Simulation summary

[r²SCAN+rVV10] wurtzite AlN carrying Ca on the cation sublattice at 2.08% site occupancy and O on the anion sublattice at 2.08% site occupancy, stress-free, one quasi-random Al47CaN47O cell: mean qB(Al) = 2.50 e, mean qB(Ca) = 1.43 e, mean qB(N) = -2.49 e, mean qB(O) = -1.74 e
[r2SCAN] Ta4N5 [I4/m], interstitial Si (remark: not checked against measurements): Si defect formation energy (reference: elemental bulk Si) = 2.75 eV
[r²SCAN on r²SCAN+rVV10 geometries] bare Ir(111), O atom (in C4CrO4; bonded to C; O-C 1.17 Å) of reacted Cr(CO)6 (split into C4CrO4 (on Ir) and 2 × CO (on Ir)), coverage 0.98 per nm² (remark: other products may be lower): ground-state Bader charge of O = -1.14 e, O Bader charge (core-hole state, incl. hole charge) = -0.74 e, gain in QTAIM electron population of the adsorbate due to the core hole (exaggerates the charge transfer) = 0.86
[r²SCAN+rVV10] α-GeTe [R3m], Cu on Ge's site: nearest-neighbour Cu–Te distance, charge state -1 = 2.51 Å, off-centre displacement of the Cu atom at charge -1 = 1.05 Å